Calculations on RuZnSn4 in I4/mcm with DFT (r2SCAN) yield an unscreened Drude plasma frequency ħω_p of 2.24 eV, a smallest eigenvalue of the unscreened plasma frequency tensor of 1.84 eV, a lowest plasmon excitation energy of 14.05 eV, a solar absorptance αs (opaque) of 42 %, a daylight transmittance of a 10 nm film of 12 % and a spectral extent of optical hyperbolicity of 0.00 eV.
With DFT (r2SCAN), we obtain for ordered Mg2In2.5Ga0.5 in P4/mmm, #123 an unscreened Drude plasma frequency ħω_p of 7.88 eV, a smallest eigenvalue of the unscreened plasma frequency tensor of 6.56 eV, a lowest plasmon excitation energy of 11.66 eV, a plasmonic figure of merit −ε′/ε″ at 633 nm of 1.8, a solar absorptance αs (opaque) of 14 % and a daylight transmittance of a 10 nm film of 14 %.
With DFT (r2SCAN), we obtain for Sc2GeTe in P63/mmc, #194 an unscreened Drude plasma frequency ħω_p of 2.08 eV, a smallest eigenvalue of the unscreened plasma frequency tensor of 1.78 eV, a lowest plasmon excitation energy of 16.33 eV, a solar absorptance αs (opaque) of 57 %, a daylight transmittance of a 10 nm film of 37 % and a spectral extent of optical hyperbolicity of 0.00 eV.
Calculations on Sc2ZnSn2 in P4/mbm, #127 with DFT (r2SCAN) yield an unscreened Drude plasma frequency ħω_p of 2.76 eV, a smallest eigenvalue of the unscreened plasma frequency tensor of 2.42 eV, a lowest plasmon excitation energy of 13.99 eV, a solar absorptance αs (opaque) of 45 %, a daylight transmittance of a 10 nm film of 19 % and a spectral extent of optical hyperbolicity of 0.00 eV.
Calculations on BaNiSn2 in R-3m with DFT (r2SCAN) yield an unscreened Drude plasma frequency ħω_p of 3.99 eV, a smallest eigenvalue of the unscreened plasma frequency tensor of 2.79 eV, a lowest plasmon excitation energy of 11.39 eV, a solar absorptance αs (opaque) of 54 %, a daylight transmittance of a 10 nm film of 40 % and a spectral extent of optical hyperbolicity of 0.00 eV.
With DFT (r2SCAN), we obtain for Ni2Rh4Sn2B in I4/mmm, #139 an unscreened Drude plasma frequency ħω_p of 2.57 eV, a smallest eigenvalue of the unscreened plasma frequency tensor of 2.36 eV, a lowest plasmon excitation energy of 15.63 eV, a plasmonic figure of merit −ε′/ε″ at 633 nm of 0.25, a solar absorptance αs (opaque) of 37 % and a daylight transmittance of a 10 nm film of 21 %.
Calculations on Ag2Au4Zn5 in P2/m, #10 with DFT (r2SCAN) yield an unscreened Drude plasma frequency ħω_p of 6.26 eV, a smallest eigenvalue of the unscreened plasma frequency tensor of 5.37 eV, a plasmonic figure of merit −ε′/ε″ at 633 nm of 1.2, a solar absorptance αs (opaque) of 22 %, a daylight transmittance of a 10 nm film of 25 % and a spectral extent of optical hyperbolicity of 0.00 eV.
With DFT (r2SCAN), we obtain for MgNi2Ge in Cmcm, #63 an unscreened Drude plasma frequency ħω_p of 4.27 eV, a smallest eigenvalue of the unscreened plasma frequency tensor of 3.35 eV, a lowest plasmon excitation energy of 16.72 eV, a plasmonic figure of merit −ε′/ε″ at 633 nm of 0.09, a solar absorptance αs (opaque) of 43 % and a daylight transmittance of a 10 nm film of 27 %.